We ran r2SCAN meta-GGA on intermetallic Y<sub>4</sub>Ru<sub>4</sub>Ga (C2/m, No. 12) and found that its crystal density is 7.175 g/cm³, its avg. NN distance r<sub>NN</sub> is 2.655 Å, its unit cell dimension a is 10.21 Å, its b lattice parameter is 4.306 Å, its c-axis lattice parameter is 9.259 Å and its β (conventional cell) is 109.4 deg.
When Hg3 Mg3 S1 Se5 (P3m1, No. 156) is calculated with DFT (PBEsol), the crystal density is 5.643 g/cm³, the avg. NN distance r<sub>NN</sub> is 2.584 Å, the unit cell dimension a is 4.256 Å, the c-axis lattice parameter is 20.66 Å and the mean distance d<sub>avg</sub> of the 4 nearest atoms from the Mg site is 2.579 Å.
We ran DFT (PBEsol) on Hf<sub>3</sub>PbO (hafnium lead oxide) (Cmcm, No. 63) and found that its crystal density is 14.18 g/cm³, its avg. NN distance r<sub>NN</sub> is 2.392 Å, its unit cell dimension a is 3.261 Å, its b lattice parameter is 11.66 Å, its c-axis lattice parameter is 9.349 Å and its mean distance d<sub>avg</sub> of the 2 nearest atoms from the Hf site is 2.261 Å.
When Cs2 F1 H4 In1 (P4/mmm, No. 123) is calculated with HSE06 hybrid DFT, the crystal density is 3.605 g/cm³, the avg. NN distance r<sub>NN</sub> is 2.272 Å, the unit cell dimension a is 6.404 Å, the c-axis lattice parameter is 4.533 Å and the mean distance d<sub>avg</sub> of the 6 nearest atoms from the In site is 2.023 Å.
When intermetallic MgZrBi (P4/nmm, No. 129) is calculated with r2SCAN meta-GGA, the crystal density is 7.369 g/cm³, the avg. NN distance r<sub>NN</sub> is 3.017 Å, the unit cell dimension a is 4.399 Å, the c-axis lattice parameter is 7.556 Å and the mean distance d<sub>avg</sub> of the 12 nearest atoms from the Zr site is 3.155 Å.
When UFeS3 (#63) is calculated with DFT (PBEsol), the crystal density is 8.186 g/cm³, the avg. NN distance r<sub>NN</sub> is 2.365 Å, the unit cell dimension a is 3.630 Å, the b lattice parameter is 10.33 Å, the c-axis lattice parameter is 8.439 Å and the mean distance d<sub>avg</sub> of the 2 nearest atoms from the S site is 2.283 Å.
When F6 I1 Rb1 (R-3m, No. 166) is calculated with r2SCAN meta-GGA, the crystal density is 3.903 g/cm³, the avg. NN distance r<sub>NN</sub> is 2.111 Å, the unit cell dimension a is 7.851 Å, the c-axis lattice parameter is 7.804 Å and the mean radius of the first coordination shell around the fluorine site is 1.992 Å.
We ran r2SCAN meta-GGA on intermetallic Lu<sub>3</sub>NiGa<sub>2</sub>Mg<sub>3</sub> (P-62m, No. 189) and found that its crystal density is 7.158 g/cm³, its avg. NN distance r<sub>NN</sub> is 2.792 Å, its unit cell dimension a is 7.168 Å, its c-axis lattice parameter is 4.150 Å and its mean distance d<sub>avg</sub> of the 6 nearest atoms from the Mg site is 2.815 Å.
We ran HSE06 hybrid DFT on As5 Ga3 Sb2 (Imm2, No. 44) and found that its crystal density is 4.921 g/cm³, its avg. NN distance r<sub>NN</sub> is 2.486 Å, its unit cell dimension a is 3.953 Å, its b lattice parameter is 25.38 Å, its c-axis lattice parameter is 5.565 Å and its mean distance d<sub>avg</sub> of the 4 nearest atoms from the Sb site is 2.979 Å.
When NbGe2O6 (P-31m) is calculated with r2SCAN meta-GGA, the crystal density is 6.059 g/cm³, the avg. NN distance r<sub>NN</sub> is 1.919 Å, the unit cell dimension a is 4.874 Å, the c-axis lattice parameter is 4.451 Å and the mean distance d<sub>avg</sub> of the 6 nearest atoms from the Nb site is 2.061 Å.
When CoAl<sub>6</sub>Ge<sub>2</sub> (cobalt aluminum germanide) (P-6, No. 174) is calculated with r2SCAN meta-GGA, the crystal density is 4.149 g/cm³ and the avg. NN distance r<sub>NN</sub> is 2.447 Å.
When NiPtCo6 (P4/nmm) is calculated with r2SCAN meta-GGA, the crystal density is 11.01 g/cm³, the avg. NN distance r<sub>NN</sub> is 2.492 Å, the unit cell dimension a is 3.600 Å, the c-axis lattice parameter is 14.14 Å and the mean distance d<sub>avg</sub> of the 12 nearest atoms from the Co site is 2.531 Å.
When CaPdInGe (calcium palladium indium germanide) (R3m, No. 160) is calculated with r2SCAN meta-GGA, the crystal density is 5.933 g/cm³, the avg. NN distance r<sub>NN</sub> is 2.721 Å, the unit cell dimension a is 4.457 Å, the c-axis lattice parameter is 16.30 Å and the mean distance d<sub>avg</sub> of the 3 nearest atoms from the In site is 2.653 Å.
We ran DFT (PBEsol) on Co3Ge (Cmcm) (spins alternating (001) planes) and found that its crystal density is 9.591 g/cm³ and its avg. NN distance r<sub>NN</sub> is 2.357 Å.
When Hg1 Mg1 Mn2 S1 Te3 (Pm, No. 6) is calculated with r2SCAN meta-GGA (remark: not the ground state), the crystal density is 5.072 g/cm³, the avg. NN distance r<sub>NN</sub> is 2.602 Å, the unit cell dimension a is 7.608 Å, the b lattice parameter is 4.466 Å, the c-axis lattice parameter is 7.626 Å and the β (conventional cell) is 108.7 deg.
When P1 Si1 Sn2 Te2 (P-4m2, No. 115) is calculated with r2SCAN+rVV10, the crystal density is 6.144 g/cm³, the avg. NN distance r<sub>NN</sub> is 2.901 Å, the unit cell dimension a is 3.762 Å, the c-axis lattice parameter is 10.53 Å and the mean distance d<sub>avg</sub> of the 8 nearest atoms from the Sn site is 3.025 Å.